[r2SCAN+rVV10//rev-vdW-DF2] reaction Pt(CH3)2(CO)2(g) + 7/2 O2(g) → Pt(s) + 2 CO2(g) + 2 CO(g) + 3 H2O(g) (remark: this method missed its lab check, putting depositions too far uphill): electronic reaction energy = -13.60 eV, reaction free energy with each gas at 1 bar (200 °C) = -14.99 eV, reaction free energy with each gas at 1 bar (300 °C) = -15.28 eV, reaction free energy with each gas at 1 bar (400 °C) = -15.57 eV
[HSE06 on r2SCAN geometries] a-In–Ga–Zn–O with cation ratio In:Ga:Zn = 3:1:1, O atom (bonded to 2 In and 1 Ga; to 2 In, 1 Ga and 1 Zn without the defect; 2.29 Å from the defect) at an O vacancy (charge +2; the missing O was bonded to 1 In and 2 Ga; nearest metals Ga at 2.1 Å, Ga at 2.2 Å, In at 2.8 Å, In at 3.4 Å and In at 3.5 Å) (remark: such values missed their lab check; a learned potential made the glass): quadrupole coupling C_Q of ¹⁷O = 5.06 MHz
[HISS] monoclinic HfO2 (P21/c), N on O's site next to N on O's site, on the O site with 4 Hf neighbours at a mean 2.20 Å and the O site with 4 Hf neighbours at a mean 2.20 Å, net spin 1 μB at charge -1 and 0 μB at charge -2, in a metastable form at charge -2 (remark: one charge is never the lowest (negative U); the pair isn't bound at some charges; this method missed its lab check): transition level above valence band (-1/-2) = 2.54 eV, transition level below conduction band (-1/-2) = 4.04 eV
[HISS] BN (F-43m), point defect Mn_{B}, net spin 4 μB at charge 0 and 5 μB at charge -1 (remark: this method missed its lab check): transition level above valence band (0/-1) = 3.12 eV, transition level below conduction band (0/-1) = 3.54 eV
[r2SCAN+rVV10] t-phase HfO2 (space group P42/nmc) with 6.25 cation% Ca and 12.5 cation% Ta, stress-free, one quasi-random Hf26Ta4Ca2O64 cell (remark: the tetragonal cell is distorted, and is tetragonal only on average): effective coordination number of Ta = 5.5, mean bond length of Ta = 1.976 Å, effective coordination number of Hf = 6.3, mean bond length of Hf = 2.119 Å, effective coordination number of Ca = 7.6, mean bond length of Ca = 2.350 Å
[LAK on r2SCAN geometries] Mg-doped Ge (Fd-3m, 6.8×10²⁰ cm⁻³, 1.56 at.% substitutional Mg), periodic array of neutral dopants, at the undoped r2SCAN lattice, no spin-orbit coupling, conduction band edge taken at L (remark: the same calculation in HSE06 missed its lab check; the band is ill-defined at some k-points; the mass is rough, as the band is strongly mixed): optical effective mass of the holes = 0.379 m_e, unscreened plasma energy = 2.23 eV
[r2SCAN+rVV10] α-MoTe2, point defect K_{Mo} (remark: this charge state isn't settled): Bader charge of the K atom (defect charge -3) = 0.61 e
[DFT (r2SCAN)] TaSi2 (P6222), O migration by the interstitial mechanism, at the highest saddle for diffusion in three dimensions, O next to 2 Si and 1 Ta: shortest O-Si distance = 1.70 Å, shortest O-Ta distance = 2.00 Å, distance of O from the nearest ideal Si site = 1.43 Å, length of O's hop = 3.10 Å
[ωB97X-D3(BJ)] vapor-phase protonolysis of Nb(N(CH3)2)5 with H2O2, yielding Nb(N(CH3)2)4(OOH) + HN(CH3)2: reaction entropy at 298 K and 1 bar = 20.7 J/(mol K), zero-point contribution to the reaction enthalpy = 3.1 kJ/mol
[DFT (r2SCAN)] corundum (Al2O3), Ca_{Al}–N_{O} center, in its lowest form at each charge (remark: the pair may not be bound; not checked against measurements): relaxation volume (charge -2, Fermi level at the valence band top) = 16.9 Å³, relaxation volume (charge -2, Fermi level at the conduction band bottom) = 1.0 Å³, slope of the formation energy with tensile biaxial strain in the (001) plane (charge -2, Fermi level at the valence band top) = -677 meV/%, slope of the formation energy with tensile strain under uniaxial stress along [100] (charge -2, Fermi level at the valence band top, minimum over orientations) = -242 meV/%, slope of the formation energy with tensile strain under uniaxial stress along [100] (charge -2, Fermi level at the valence band top, maximum over orientations) = -235 meV/%
[DFT (r2SCAN)] an O vacancy in amorphous In-Al-Zn oxide (In:Al:Zn = 3:1:2), mean over sites (remark: a learned potential made the glass; probably too shallow; leaves out levels buried in the valence band, so may be too shallow; some of its traps are shallow in r2SCAN, and may ionise in a larger cell): filled Kohn-Sham defect level relative to the conduction band minimum (charge 0) = -0.67 eV
[r2SCAN+rVV10] α-cristobalite SiO2(101) with 4.9 single silanols per nm², gain peak (mostly the symmetric C-H stretch of CH3 bonded to C) in the infrared difference spectrum (after less before, reacting groups only, field normal to the surface, 20 cm-1 line width) of the step O-H* + Hf(OiPr)4 → O-Hf(OiPr)3* + iPrOH, 1.6 nm² cell (remark: not checked against measurements; the product may have lower forms): infrared intensity gained (per cell, as that of one line of the same height) = 22 km/mol
[r2SCAN with half a core hole] amorphous In-Zn oxide (In:Zn = 1:2), O atom (of a hydroxyl; neighbours Zn at 2.05 Å (which has 4 O), Zn at 2.23 Å (4 O), In at 2.29 Å (6 O), Zn at 2.44 Å (5 O); H at 0.972 Å; 0.97 Å from the defect) at interstitial H (charge +1; as a hydroxyl; nearest metals Zn at 2.4 Å, Zn at 2.6 Å, Zn at 2.6 Å, In at 2.7 Å and Zn at 2.8 Å), 1 eV broadening, energy scale calibrated to ZnO's measured peak (remark: such values missed their lab check; a learned potential made the glass): onset of the O K-edge absorption (where the cross-section reaches 0.25 Mb) = 533.71 eV, centroid of the O K-edge absorption (over 528 to 548 eV) = 539.81 eV, peak energy of the O K-edge absorption (the only peak) = 538.7 eV
[r2SCAN+rVV10//rev-vdW-DF2] Ru(cyclo[CH2CHCHCHCHCH])* on Al/Ru-terminated RuAl(110) (remark: the same calculation in rev-vdW-DF2 missed its lab check; an adsorbate's ring lies on the surface, and has nearly left its metal; the slab's lower magnetic state isn't used): formation energy (against Ru(s), CH4(g) and H2(g)) = 6.39 eV
[r2SCAN + T-matrix] zinc-blende InP, point defect Nb_{In}, charge +2 (remark: not checked against measurements; the defect's scattering is probably a little low; a charged defect's resonance can depend on the cell's size): lowest resonant phonon-scattering frequency (sharp or broad, from the scattering phase shifts) = 2.9 THz
[ωB97X-D3(BJ)] transition state of the gas-phase reaction Hf(CH3)2Cp2 + SiCl(OSiH3)3 → Hf(CH3)2CpCl + Si(OSiH3)3(cyclo[CHCHCHCHCH]), singlet path, step 1 of 2; second reactant: a molecular model of a chloride; surface modeled: silica: Si-C distance (bond that the reaction forms) = 2.03 Å, Si-C Mayer bond order (bond that the reaction forms) = 0.64
[rev-vdW-DF2] N(CH3)2 on Al-terminated Ni2Al3(10-11) (remark: this method missed its lab check): formation energy (against CH4(g), NH3(g) and H2(g)) = 0.33 eV
[PBEsol ΔSCF on HSE06 geometries] all-amorphous SiO2-on-InGaZnO4 stack, Si atom (bonded to 3 O at 1.56 to 1.59 Å; 4.1 Å from the defect's centre; 0.6 Å into the amorphous SiO2 from the interface) at an O vacancy with added S (charge +6; 2.8 Å into the amorphous InGaZnO4 from the interface) in a stack (remark: atoms' shifts narrowly missed their lab check; one small model of the interface; includes a wider rearrangement of the stack; an unsure alignment; atoms move off their sites; the passivant doesn't stay bonded at the defect; the frozen core made Si's shifts 12% too large in test molecules): core-level Si 2p binding-energy shift (relative to the same atom without the defect) = 1.65 eV, initial-state part of the Si 2p shift (relative to the same atom without the defect) = 1.65 eV, final-state (screening) part of the Si 2p shift (relative to the same atom without the defect) = 0.00 eV
[PBEsol ΔSCF on r2SCAN+rVV10 geometries] clean Al(111) surface, C atom (in CH3Al; bonded to 3 H and Al) of the adsorbed product of the step AlMe2* → AlMe* + Me* (earlier: AlMe3 monomer dissociates at its bond to Me), coverage 0.91 per nm² (remark: its lab check passed, but had no case like this; the product may have lower forms): core-level C 1s binding energy (from the Fermi level, calibrated to one measured line) = 283.81 eV
[PBE0-D3(BJ)//ωB97X-D3(BJ)] oxidative addition IrCl(CO)2(g) + CH3OH(g) → IrH(CH3O)Cl(CO)2(g) (remark: the same calculation in ωB97M-V missed its lab check on activation energies): activation enthalpy at 298 K (from separated reactants, singlet path) = 33.3 kJ/mol
[optB88-vdW on rev-vdW-DF2 geometries] bare Re(0001), ordered monolayer of the phosphonic acid C10H6F17O3P (R-PO(OH)2 → RPO3H* + ½ H2, R = 1H,1H,2H,2H-perfluorodecyl), 3.05 molecules per nm², 1 per cell (remark: this kind of calculation missed its lab check; such changes were mostly too negative; noisy by about 0.05 eV): change in work function on coating = -0.45 eV
[HSE06 on r2SCAN geometries] a-In–Ga–Zn–O with cation ratio In:Ga:Zn = 3:1:2, Ga atom (with a share of the trapped electrons; neighbours O at 1.87, 1.88 and 1.98 Å; nearest metal In at 2.64 Å; 1.83 Å from the defect) at an O vacancy (charge 0; the missing O was bonded to 2 In, 1 Ga and 1 Zn; nearest metals In at 1.7 Å, Ga at 1.8 Å, In at 2.7 Å, Zn at 2.7 Å and Ga at 3.6 Å) (remark: such values missed their lab check; a learned potential made the glass): quadrupole coupling C_Q of ⁷¹Ga = -21.6 MHz, field-gradient asymmetry η = 0.49
[HSE06 on r2SCAN geometries] AlAs (F-43m) with Be on 3.12% of the Al sites (6.8×10²⁰ cm⁻³), periodic array of neutral dopants, at the undoped r2SCAN lattice, no spin-orbit coupling (remark: this method missed its lab check): optical effective mass of the holes = 0.527 m_e, unscreened plasma energy = 1.34 eV
[HSE06 ΔSCF] SiO2/GaN(1-100) stack, N atom (bonded to 4 Ga at 1.95 to 1.97 Å; 3.2 Å from the defect's centre; 3.5 Å into the GaN from the interface) at an N vacancy (charge 0; spin moment 1 μB; 4.4 Å into the GaN from the interface) in a stack (remark: atoms' shifts narrowly missed their lab check; one small model of the interface; the mean of any spin-split line): core-level N 1s binding-energy shift (relative to the same atom without the defect) = -0.19 eV